FePtNi6 (#123) was studied in EAM (force field) (remark: without LO-TO splitting), where its highest-frequency Γ mode without LO–TO splitting equals 308 cm⁻¹. Within PBE, Pt3Cd3In2 (#25) (-0.5% uniaxial strain along [010]) is found to have a mean atomic volume of 18.9 Å^3/atom.